Ge3 Si1 Sn2 (P3m1) was studied in r2SCAN, where its formation energy per atom equals 0.08 eV per atom.